Calculations on F_{O}-N_{i} in monoclinic HfO2 (P21/c) (minimum-energy configuration at every charge state) with DFT-HSE06 (remark: the pair may not be bound; the supercell may bias an open shell's anisotropy; not checked against measurements) yield a sensitivity of the defect formation energy to biaxial tensile strain in the (001) plane, charge state +3, electron chemical potential at the VBM of -76 meV/% and a formation energy change per unit tensile strain under [100] uniaxial stress, q = +3, EF at the valence band maximum of 28 meV/%.